According to DFT-PBEsol, NaSr2O6At (Fm-3m) has a birefringence (n$_e$ − n$_o$) of 0.000.